First-principles data

According to r²SCAN on HSE06 geometries, Mn on Ga's site next to a vacancy of N in wurtzite GaN (P63mc) (charge +3, spin 2, about Cs symmetry, nucleus: Ga with 4 N at 1.94 to 1.97 Å, 3.34 Å from the atom with the most spin) (remark: the isotropic part lacks core polarization; in a test radical the isotropic part was over 25% off the all-electron value) has an isotropic ⁶⁹Ga hyperfine coupling a of 23.1 MHz and an axial ⁶⁹Ga hyperfine coupling b (A∥ = a + 2b) of 1.26 MHz.
According to r2SCAN, an O atom (bonded to 4 In; 3.68 Å from the defect) at interstitial H (charge -1; as a hydroxyl; nearest metals In at 2.6 Å, In at 2.7 Å, In at 2.7 Å, In at 2.7 Å and In at 2.9 Å) in amorphous In<sub>2</sub>O<sub>3</sub> (a-In<sub>2</sub>O<sub>3</sub>) (remark: such values missed their lab check; a learned potential made the glass; it may ionize in a larger cell; metals trap two of the electrons, and in HSE06 such forms are almost never as stable as charge +1; the sign means little, as η is near 1) has a quadrupole coupling C_Q of ¹⁷O of -2.44 MHz and a field-gradient asymmetry η of 0.97.
According to rev-vdW-DF2, Ga_Ni in NiSi(010) (Ni/Si-terminated, site depth 1.6 Å) (lattice constants ordered b < a < c) (remark: this method missed its lab check on pure metals; metastable, as a structure with a displaced host atom lies lower) has a substitution energy (Ga taken from gaseous GaH3 minus 3/2 H2, Ni returned to ferromagnetic solid Ni) of 0.41 eV and a segregation energy (from the like site 5.0 Å deep, negative if this site is favored) of -0.54 eV.
According to r²SCAN with half a core hole, an O atom (neighbours In at 2.11 Å (which has 5 O), In at 2.25 Å (6 O), In at 2.30 Å (5 O), In at 2.34 Å (6 O); 2.25 Å from the defect) at an O vacancy (charge +2; the missing O was bonded to 4 In; nearest metals In at 2.3 Å, In at 2.7 Å, In at 2.7 Å, In at 2.8 Å and In at 3.4 Å) in amorphous indium zinc oxide with an atomic In:Zn ratio of 5:1 (broadening width 1 eV, energies corrected to reproduce the experimental peak in ZnO) (remark: such values missed their lab check; a learned potential made the glass) has an onset of the O K-edge absorption (where the cross-section reaches 0.25 Mb) of 531.35 eV, a centroid of the O K-edge absorption (over 528 to 548 eV) of 537.63 eV, a peak energy of the O K-edge absorption (1st of 2 peaks) of 533.2 eV and a peak energy of the O K-edge absorption (2nd of 2 peaks) of 536.6 eV.
At the DLPNO-CCSD(T)/CBS//B3LYP-D4 plus ωB97M-V/SMD solvation level, OH⁻-induced Si–Si cleavage of SiF<sub>3</sub>-SiH<sub>2</sub>OH in water (cluster model for Si) (explicit solvation by 3 further H2O, 1 mol dm⁻³ etchant, by an associative mechanism) (remark: this method missed its lab check) shows a Gibbs energy of the product complex relative to the separated reactants (25 °C) of -195.4 kJ/mol.
At the r²SCAN+rVV10 level, TSA/clean Ti(0001) (coverage 0.84 per nm², reacted: split into Si3NH3 (on Ti) and 6 × H (on Ti), 6 Si-H bonds opened) (remark: this method missed its lab check; may include a change of the slab's magnetic state; the slab's magnetism is unchecked; the slab's magnetism is probably much exaggerated) shows a reactive adsorption energy from the gas (negative if exothermic) of -9.65 eV.
According to PBEsol ΔSCF on r²SCAN+rVV10 geometries, a surface N atom (bonded to 2 H and Al, and to Al of the adsorbate; accepting an H bond from N, donating 2 H bonds to N; 0.1 Å above the adsorbate-free surface's top heavy atom) beside intact adsorbed AlEt3 on (3NH<sub>2</sub> + NH<sub>3</sub>)/AlN(0001) with one adsorbate on each top-layer Al (surface coverage 1.00 nm⁻²) (remark: its lab check passed, but had no case like this; the slab has an unscreened polarization field; the slab's own field lowers the top's lines by roughly 0.55 eV against the substrate's) has a core-level N 1s binding energy (from the vacuum level of the adsorbate-free surface, calibrated to one measured line) of 401.90 eV and a core-level N 1s binding-energy shift (relative to the substrate's own line) of 1.06 eV.
At the LAK on r²SCAN geometries level, an In atom (bonded to 5 O; 3.14 Å from the defect) at interstitial H (charge +1; as a hydroxyl; nearest metals Ga at 2.4 Å, In at 2.8 Å, Ga at 2.8 Å, Ga at 3.0 Å and In at 3.1 Å) in amorphous phase of In-Ga-Zn-O with 1:4:1 cation stoichiometry (remark: such values missed their lab check, which had only other elements; a learned potential made the glass) shows a quadrupole coupling C_Q of ¹¹⁵In of -146 MHz.
At the r2SCAN level, an As dangling bond (backed by one Al, one Ga and one In) with Se in place of the As near the interface of Al2O3 on As-terminated In0.5Ga0.5As(001) (depth 1.1 Å in the In<sub>0.5</sub>Ga<sub>0.5</sub>As, upper As-terminated (001) face against Al<sub>2</sub>O<sub>3</sub>, interface 1) (remark: one site in one model; not checked against measurements) shows a passivation reaction energy (negative if exothermic) exchanging atoms with trigonal Se and grey As (Fermi level at mid-gap of In0.5Ga0.5As) of -1.08 eV.
At the PBEsol ΔSCF on r²SCAN+rVV10 geometries level, an O atom (bonded to 3 Al of the surface) of reacted W(CO)6 (split into C6O5W (on Al) and O (on Al)) on clean Al(111) surface (surface coverage 0.91 nm⁻²) (remark: its lab check passed, but had no case like this; other products may be lower) shows a core-level O 1s binding energy (from the Fermi level, calibrated to one measured line) of 531.11 eV.
According to r²SCAN+rVV10, a surface Y atom (bonded to 5 O, and to O of the adsorbate; 1.4 Å below the adsorbate-free surface's top heavy atom; one of 3 alike) beside reacted HCOOH (split into CHO2 (on Y) and H (on O)) on fluorinated bixbyite Y2O3(111), with 3.1 bridging F per nm² (coverage 0.52 per nm²) (remark: other products may be lower) has a shortest bond length Y-O of 2.17 Å, a longest bond length Y-O of 2.45 Å and a bond length Y-O (to the adsorbate) of 2.36 Å.
At the PBEsol on r²SCAN geometries level, B on Ta's site in amorphous Ru37Ta37N26 (mean over sites) (remark: not checked against measurements; a learned potential made the glass; only 2 sites gave a value) shows a substitution energy (against bulk B and bulk Ta) of 2.19 eV.
According to ωB97M-V//ωB97X-D3(BJ), the gas-phase reaction Mo((CH3)3CN)2(N(CH3)2)2 + SiH3OH → Mo((CH3)3CN)2(N(CH3)2)(OSiH3) + HN(CH3)2 (second reactant: a molecular model of a lone silanol, in its smallest model; surface modeled: silica) has a Eckart tunneling factor at the highest transition state (100 °C) of 1, a Eckart tunneling factor at the highest transition state (200 °C) of 1, a Eckart tunneling factor at the highest transition state (300 °C) of 1 and a Eckart tunneling factor at the highest transition state (400 °C) of 1.
At the CCSD(T)//ωB97X-D3(BJ) level, gaseous S(NHMe)(NEtMe) (name: (ethylmethylamido)(methylamido)sulfur) (remark: not checked against measurements; the ion is at best metastable) shows an adiabatic electron affinity (the anion is in loosely held pieces) of -0.46 eV and an anion vertical detachment energy (the anion is in loosely held pieces) of 2.11 eV.
At the rev-vdW-DF2 level, the surface reaction H<sub>2</sub>O_ad → OH_ad + H_ad on Si-terminated WSi<sub>2</sub>(112) (tetragonal phase) in the presence of 14.5 coadsorbed O per nm² (lateral cell area: 1.24 nm²) (remark: this method missed its lab check on clean surfaces' barriers; the layer has a lower arrangement that the search missed; the surface itself rearranges; the layer rearranges into a higher form than its reference, and a lower one may exist; may include a further rebuilding of the surface; any barrier to entering the layer is left out; only an estimate, as no saddle converged) shows an energy of the transition state relative to the gas-phase reactant of 0.14 eV.
At the HSE06 ΔSCF on r²SCAN geometries level, a metal with a share of the trapped electrons at interstitial H (charge -1; with two electrons trapped on metals) in amorphous In-Ga-Zn oxide (In:Ga:Zn = 4:2:3) (remark: not checked against measurements; a learned potential made the glass; without the cell's charged background, about 0.2 eV higher per unit of positive charge; most sites may ionize in a larger cell; some sites include a lasting rearrangement of the glass; most sites are probably less stable than at charge +1) shows a core-level In 3d binding-energy shift (relative to its element's mean in the defect-free film, mean over 30 sites where that is In) of -0.53 eV, a core-level In 3d binding-energy shift (relative to its element's mean in the defect-free film, lowest of 30 sites where that is In) of -1.23 eV, a core-level In 3d binding-energy shift (relative to its element's mean in the defect-free film, highest of 30 sites where that is In) of 0.09 eV, a core-level In 3d binding-energy shift (relative to its element's mean in the defect-free film, mean over the 9 sites where it's bonded to 3 O) of -0.50 eV and a core-level In 3d binding-energy shift (relative to its element's mean in the defect-free film, mean over the 16 sites where it's bonded to 4 O) of -0.54 eV.
According to HISS, an N vacancy plus H close to the interface between Si<sub>3</sub>N<sub>4</sub> and a polar face of GaN (N-face (000-1) GaN/a-Si<sub>3</sub>N<sub>4</sub> interface 2, 1.4 Å into the Si<sub>3</sub>N<sub>4</sub>) (remark: one site in one model; the passivant doesn't stay bonded at the defect; its depth differs with its charge; the same calculation in HSE06 missed its lab check) has a transition level above valence band of GaN (+2/0) of 3.12 eV.
At the optB86b-vdW on r²SCAN geometries level, calcium diffusing by the vacancy mechanism in hexagonal TiB<sub>2</sub> (P6/mmm) (substituting for Ti, as a complex with a vacant Ti site) (remark: not checked against measurements; may not be converged with the cell's size) shows a solute-vacancy binding energy (positive if they attract) of -0.26 eV.
According to r²SCAN+rVV10 on r²SCAN geometries, interstitially incorporated Ni in amorphous ZrO<sub>2</sub> (q = 0, ensemble mean over amorphous models, lowest-energy site in each) (remark: not checked against measurements; a learned potential made the glass) has a solution energy (against bulk Ni) of 1.36 eV and a solution energy (against a free Ni atom) of -3.49 eV.
According to RPBE//rev-vdW-DF2, the dissociation of adsorbed HI into adsorbed H and I on Rh(111) with 9.9 preadsorbed CO per nm² (lateral cell area: 1.01 nm²) (remark: the layer rearranges into a higher form than its reference, and a lower one may exist; the reactant is unbound in this method, so this means little) has an activation barrier from the adsorbed reactant of 0.44 eV.
According to optB88-vdW//rev-vdW-DF2, the reaction MoH2Cp2(g) + 10 O2(g) → Mo(s) + 10 CO2(g) + 6 H2(g) (remark: this method missed its lab check, putting depositions too far uphill) has an electronic reaction energy of -40.76 eV, a reaction free energy with each gas at 1 bar (200 °C) of -44.01 eV, a reaction free energy with each gas at 1 bar (300 °C) of -44.56 eV and a reaction free energy with each gas at 1 bar (400 °C) of -45.13 eV.
According to rev-vdW-DF2 on r²SCAN+rVV10 geometries, the reaction Ta-N + NH3 → Ta-NH2 + H-N of one molecule with one Ta-N bond in non-crystalline Ta<sub>3</sub>N<sub>5</sub> (for cleavage of one 1.97 Å bond selected for a low transition-state energy, where the attacked Ta has 5 N neighbors and the departing N has 3 Ta neighbors, with angles of 100° and 135° to the bond at that N) (remark: barely checked against measurements; a learned potential made the glass; other bonds change too; probably about 0.2 eV too low, to judge by coupled cluster on molecules; the search is unsure in glasses with a metal; includes the molecule's move from another atom, where it may react more easily; the attacked bond doesn't fully break) has an activation barrier (from the molecule's lowest state beside the bond) of 0.54 eV.
According to DD-PBE0 on HSE06 geometries, the In<sub>Si</sub>–Ni<sub>i</sub> center in diamond cubic Si (Fd-3m) (charge 0, spin 1/2, about Cs symmetry, nucleus: Si with 1 Ni at 2.27 Å and 4 Si at 2.34 to 2.45 Å, 2.27 Å from the atom with the most spin) (remark: the isotropic part lacks core polarization) has an isotropic ²⁹Si hyperfine coupling a of -5.37 MHz and an axial ²⁹Si hyperfine coupling b (A∥ = a + 2b) of -8.58 MHz.
At the PBEsol (partly with r²SCAN force constants) + T-matrix and Boltzmann transport level, In<sub>Zn</sub> in zinc-blende ZnSe (+1 charge state, excluding phonon scattering by free carriers) (remark: the same calculation in r2SCAN missed its lab check on dopants that give free carriers; the defect's scattering is probably a little low) shows a lattice thermal conductivity at 300 K (1e17 defects/cm³) of 18.2 W/(m K), a lattice thermal conductivity at 300 K (1e18 defects/cm³) of 18.1 W/(m K), a lattice thermal conductivity at 300 K (1e19 defects/cm³) of 17.9 W/(m K), a lattice thermal conductivity at 300 K (1e20 defects/cm³) of 16.0 W/(m K) and a lattice thermal conductivity at 300 K (1e21 defects/cm³) of 9.80 W/(m K).
At the PBEsol level, migration of the chromium interstitial in anatase TiO<sub>2</sub> (I4<sub>1</sub>/amd) (path: the lowest for long-range travel, charge +3) (remark: not checked against measurements) shows a migration barrier of 0.93 eV.
At the PBEsol on HSE06 geometries level, the N<sub>O</sub>–S<sub>O</sub> center in β-Ga<sub>2</sub>O<sub>3</sub> (C2/m) (charge 0, spin 1/2, on the O site with 3 Ga at a mean 1.91 Å and the O site with 3 Ga at a mean 1.87 Å, about C1 symmetry, nucleus: Ga with 1 N at 1.94 Å and 5 O at 1.95 to 2.14 Å, 1.94 Å from the atom with the most spin) (remark: this charge is never the stable one) shows a quadrupole coupling eQVzz/h of ⁶⁹Ga of -27.4 MHz and a net spin on the atom (in its Voronoi cell) of -0.003 electrons.
According to r²SCAN on r²SCAN+rVV10 geometries, a Ge atom (in C6H18Cl2GeSbSi2; bonded to 2 Cl and Sb, and to O of the surface) of the adsorbed product of the step O-GeCl3* + Sb(SiMe3)3 → O-GeCl2(Sb(SiMe3)2)* + SiMe3Cl (earlier: GeCl4 binds at O-H and loses Cl as HCl) on α-cristobalite SiO<sub>2</sub>(101) with 4.9 Q³ silanols/nm² (surface coverage 0.61 nm⁻²) (remark: the product may have lower forms; less sure, as electrons probably drifted into a level that the hole pulls down) has a Bader charge of Ge (with the core hole, counting its charge) of 1.48 e and an adsorbate's gain of Bader electrons with the core hole (which overstates the charge transfer) of 0.17.
According to RPBE//rev-vdW-DF2, the reaction 6/13 ZrAl3(s) + Al(CH3)2Cl(g) → 0.5128 Al4C3(s) + 1/3 AlCl3(s) + 6/13 ZrC(s) + 3 H2(g) (remark: this method missed its lab check, putting depositions too far uphill) has an electronic reaction energy of 1.14 eV, a reaction free energy with each gas at 1 bar (200 °C) of 0.07 eV, a reaction free energy with each gas at 1 bar (300 °C) of -0.05 eV and a reaction free energy with each gas at 1 bar (400 °C) of -0.17 eV.
According to r2SCAN, an O atom (bonded to 3 In; 1.47 Å from the defect) at interstitial H (charge +1; as a hydroxyl; nearest metals In at 2.6 Å, In at 2.7 Å, Ga at 2.7 Å, In at 2.8 Å and In at 3.0 Å) in amorphous phase of In-Ga-Zn-O with 2:1:2 cation stoichiometry (remark: such values missed their lab check; a learned potential made the glass) has a quadrupole coupling C_Q of ¹⁷O of 2.61 MHz and a field-gradient asymmetry η of 0.89.
At the rev-vdW-DF2 on r²SCAN+rVV10 geometries level, one Ni atom on unsupported monolayer h-BN with a hole formed by removing one N and its three neighbours, its 6 rim atoms each bonded to one H (remark: the same calculation in r2SCAN+rVV10 missed its lab check) shows an energy relative to the free atom (at the transition state for passing through) of -0.69 eV and an energy relative to an adatom on the pristine sheet (at the transition state for passing through) of 0.42 eV.
According to HSE06, an As vacancy near the interface of HfO2 on In-terminated InAs(001) (8.1 Å into the InAs from interface 1, the upper cation-terminated (001) face of InAs against HfO2, at a site bonded to 4 In) (remark: one site in one model; one charge is only metastable; this method missed its lab check; includes rebonding) has a vertical level above valence band of InAs (charge 0 to -1) of 0.91 eV, a relaxation energy after the vertical transition (charge 0 to -1) of 0.34 eV, a vertical level above valence band of InAs (charge -1 to 0) of 0.04 eV, a relaxation energy after the vertical transition (charge -1 to 0) of 0.53 eV and a mass-weighted displacement ΔQ between the charge states (0/-1) of 18.0 amu^½ Å.
At the PBEsol level, Hf<sub>0.5</sub>Zr<sub>0.5</sub>O<sub>2</sub> (polar orthorhombic, No. 29) doped with Sc and P on 3.12% and 3.12% of the cation sites respectively (zero pressure, single Hf<sub>15</sub>Zr<sub>15</sub>ScPO<sub>64</sub> SQS realization, uniform (no nucleation or domain walls) switching through the tetragonal phase) (remark: the same calculation in r2SCAN+rVV10 missed its lab check; the tetragonal structure is distorted; real films switch at far lower fields) shows an intrinsic coercive field from the path's steepest slope (forward) of 44.9 MV/cm and an intrinsic coercive field from the path's steepest slope (backward) of 26.5 MV/cm.